Computed values

| compound | symmetry | theory | remark | result |
|---|---|---|---|---|
| La₂Pd₄AlSn | P3̄m1, no. 164 | r2SCAN | - | ρλ product along the least favorable axis 30.7 ×10⁻¹⁶ Ω m² |
| CaTi₂WO₈ | C2/m, no. 12 | r2SCAN | - | average Bader charge of Ca 1.62 e; average Bader charge of Ti 2.32 e; average Bader charge of W 3.19 e; average Bader charge of O -1.18 e |
| YFeB₁₄ | Imma, no. 74 | r2SCAN | - | Y 4d partial density of states at the Fermi level per eV per Y atom 0.32; Fe 3d partial density of states at the Fermi level per eV per Fe atom 0.34; B 2p partial density of states at the Fermi level per eV per B atom 0.045 |
| Ti₄VFe₃ | P4/mmm, no. 123 | r2SCAN | - | N(EF) 0.53 per eV per atom |
| Rb₂TbGaSi₄O₁₂ | C2/c, no. 15 | r2SCAN | - | n-type DOS effective mass 0.53 m_0; effective conduction band density of states (300 K) 9.7e+18 cm⁻³; gap to the next-higher conduction band 0.71 eV; hole effective mass 14 m_0; mdh* 10 m_0; Nv at 300 K 8.1e+20 cm⁻³ |
| SrPd₂Ga₂ | P4/nmm, no. 129 | r2SCAN | - | optical dielectric constant (real part, 633 nm) -13; Im(ε) at 633 nm 9.5 |
| C₁₂H₈Cl₃NO₂S | P1̄, no. 2 | HSE06 | - | theoretical minimum vertical gap between the valence and conduction bands 4.73 eV; theoretical SOC-corrected band gap 4.73 eV |
| SrZnGe₃ | I4mm, no. 107 | r2SCAN | metallic, and in good metals electrons carry most of the heat | bulk/shear modulus ratio 2.70; longitudinal wave speed cL 3.99 km/s; shear sound velocity 1.99 km/s; Debye velocity 2.23 km/s; TD 239 K; lower limit of lattice thermal conductivity 0.57 W/m·K |